DFT results

Within PBEsol, Ga4N3As in P3m1, No. 156 (+1.5% (10-10) biaxial strain) is found to have a DOS near E_F (about ±0.2 eV) of 0.147 states/eV per atom and a mean in-plane stress σ_∥ (positive = tensile) of 3.777 GPa.